DFT results

| crystal | case | theory | remark | ZPE correction to the activation energy from the adsorbed state [eV] | zero-point vibrational energy correction to the TS energy, with separated reactants as the zero of energy [eV] |
|---|---|---|---|---|---|
| Si(111) with one Br on each top Si atom | etch step (*Si)2SiBr2 + HBr(g) → (*Si)SiBr3 + *SiH (HBr breaking the Si-Si back bond; once the site has reacted with 1 HBr), periodic surface cell, 1.15 nm² in area | r²SCAN+rVV10 | includes the strain of a crowded layer; other bonds change too; the saddle covers only a later part of the step | -0.10 | -0.07 |